Formula & Space group & System & Functional & Remark & Result \\
\hline
Al₂TiSr₃O₉ & P3̄m1 & +1% biaxial strain in the (0001) plane, other dimensions held & vdW-DF-cx & - & computed band gap 0.00 eV \\
LiC₂O₂ & C2/m & - & HISS & - & lowest optical phonon at the zone centre (negative if imaginary) 93.67 cm⁻¹ \\
GaAl4P5 & I-4 & - & GFN1-xTB (tight binding) & without LO-TO splitting & highest zone-center phonon 385 cm-1 \\
ZnMg₂O₃ & Immm & +1.6% uniaxial strain along [001] & r2SCAN & - & computed band gap 3.52 eV \\
Ni₃Cd₂Si & R3̄m & - & r2SCAN+rVV10 & - & formation energy -0.22 eV/atom \\
AlBP2 & R3m & at 3 GPa & r2SCAN & - & change in volume -2.582 % \\
GaMnSi & I4/mmm & +1% biaxial strain in the (001) plane & HSE06 & - & computed band gap 0.00 eV \\
ordered Ba₀.₅Ca₁.₅SnBi & Fmmm & - & HSE06 & - & formation energy -0.66 eV/atom \\
Sn₆S₂Se₃Te & P2/m & - & r2SCAN & - & mean distance from the Sn site to its 6 nearest neighbours 3.003 Å \\
Zn₂Pt₂ZrSr & P3̄m1 & - & PBEsol & - & formation energy -0.70 eV/atom \\
Rb2SeCl4IBr & I4mm & - & r2SCAN & - & lattice constant a 7.490 Å; lattice constant c 10.26 Å; density 3.452 g/cm³; mean distance to the nearest neighbour 2.760 Å; shortest distance from Se to its first shell of neighbours 2.424 Å; longest distance from Se to its first shell of neighbours 2.761 Å \\
AcLi₂BSe₄ & I4̄2m & - & r2SCAN & - & static dielectric constant 11.3 \\